formula; symmetry; system; method; remark; result
zinc-blende GaAs; F-43m; As on Ga's site next to a vacancy of Ga, charge -2, spin 1/2, about Cs symmetry, nucleus: Ga with 4 As at 2.44 to 2.49 Å, 10.07 Å from the atom with the most spin; DD-PBE0 on HSE06 geometries; -; site spin magnetisation (Voronoi-cell integration) 0.009 electrons
4H-SiC; P6₃mc, hexagonal; complex formed by a carbon self-interstitial and vanadium substituting for silicon, 4H polytype, charge +1, spin 1, on the quasi-cubic site of Si, about C3v symmetry, nucleus: Si with 4 C at 1.85 to 1.96 Å and 1 V at 2.58 Å, 2.58 Å from the atom with the most spin, mean of 3 alike; DD-PBE0 on HSE06 geometries; the ground state is unsure; site spin magnetisation (Voronoi-cell integration) 0.021 electrons
monoclinic HfO₂; P2₁/c, monoclinic; complex formed by titanium substituting for hafnium and silicon substituting for hafnium, charge -1, spin 1/2, about C1 symmetry, nucleus: Ti with 7 O at 2.01 to 2.33 Å and 1 Si at 2.83 Å, part of the defect and with the most spin; DD-PBE0 on HSE06 geometries; -; site spin magnetisation (Voronoi-cell integration) 0.900 electrons
diamond cubic Si; Fd-3m; Au on Si's site next to Se on Si's site, charge 0, spin 1/2, about Cs symmetry, nucleus: Se with 3 Si at 2.42 Å and 1 Au at 2.76 Å, part of the defect, 2.76 Å from the atom with the most spin; PBEsol on HSE06 geometries; "not a gapped ground state in this method; sensitive to the k-mesh"; site spin magnetisation (Voronoi-cell integration) 0.014 electrons
rutile SnO₂; -; complex formed by hydrogen at an interstitial site and zinc substituting for tin, charge 0, spin 1/2, about C1 symmetry, nucleus: Sn with 6 O at 1.99 to 2.16 Å, 2.16 Å from the atom with the most spin; hybrid DFT (HSE06); -; "site spin magnetisation (Voronoi-cell integration) -0.006 electrons; Ns↑ − Ns↓ in the atom's PAW sphere -0.003 electrons; net p-electron spin within the atom's projector augmented-wave sphere -0.007 electrons; d contribution to the site's PAW-sphere spin magnetisation -0.002 electrons; atomic f spin population ρf (PAW sphere) 0.001 electrons"
GaN; -; complex formed by sulfur substituting for nitrogen and manganese substituting for gallium, charge +1, spin 2, about Cs symmetry, nucleus: Ga with 4 N at 1.94 to 1.96 Å, 3.29 Å from the atom with the most spin, mean of 2 alike; r²SCAN on HSE06 geometries; -; site spin magnetisation (Voronoi-cell integration) 0.010 electrons
InP; -; complex formed by hydrogen at an interstitial site and the indium vacancy, charge -1, spin 1/2, about Cs symmetry, nucleus: In with 4 P at 2.53 to 2.59 Å, 6.41 Å from the atom with the most spin, mean of 2 alike; PBEsol on HSE06 geometries; -; site spin magnetisation (Voronoi-cell integration) 0.009 electrons
monoclinic ZrO2; P21/c; Te on O's site, charge -1, spin 1/2, on the O site with 3 Zr at a mean 2.09 Å, about C1 symmetry, nucleus: Te with 4 Zr at 2.60 to 2.93 Å and 5 O at 2.71 to 2.99 Å, part of the defect, 2.6 Å from the atom with the most spin; DD-PBE0 on HSE06 geometries; -; site spin magnetisation (Voronoi-cell integration) 0.009 electrons
AlN; -; complex formed by hydrogen at an interstitial site and magnesium substituting for aluminum, charge +1, spin 1/2, about Cs symmetry, nucleus: Mg with 4 N at 1.98 to 2.23 Å, part of the defect, 2.23 Å from the atom with the most spin; r²SCAN on HSE06 geometries; -; site spin magnetisation (Voronoi-cell integration) 0.019 electrons
alpha-quartz SiO2; P3221; Zr on Si's site next to Zr on Si's site, charge +1, spin 1/2, about C1 symmetry, nucleus: Si with 4 O at 1.61 Å, 4.24 Å from the atom with the most spin; r²SCAN on HSE06 geometries; -; site spin magnetisation (Voronoi-cell integration) 0.000 electrons
hexagonal La2O3; P-3m1; Y on La's site next to a vacancy of O, charge -1, spin 1/2, on the O site with 6 La at a mean 2.73 Å, about C1 symmetry, nucleus: La with 7 O at 2.36 to 2.84 Å, with the most spin; r²SCAN on HSE06 geometries; "this charge is never the stable one; the defect's images may have set the spin's place"; site spin magnetisation (Voronoi-cell integration) 0.081 electrons
alpha-Al₂O₃; R3̄c, rhombohedral; tantalum at an interstitial site, charge +2, spin 1/2, about Ci symmetry, nucleus: Al with 6 O at 1.80 to 2.00 Å, 2.91 Å from the atom with the most spin, mean of 2 alike; PBEsol on HSE06 geometries; this charge is never the stable one; site spin magnetisation (Voronoi-cell integration) 0.004 electrons